Formula & Space group & Theory & Magnetic moment [μB per atom] \\
\hline
Sb$_3$Ti$_2$ZnZr$_3$ & P6$_3$/mcm & r2SCAN+rVV10 & 0.00 \\
IIn$_{32}$P$_{31}$ & P$\bar{4}$3m & r2SCAN+rVV10 & 0.00 \\
Al$_{16}$Hf$_{16}$HgNi$_{31}$ & I$\bar{4}$3m & DFT-r2SCAN & 0.00 \\
Cd$_{11}$Hg$_6$S$_{12}$Se$_6$Sn & P1 & r2SCAN+rVV10 & 0.00 \\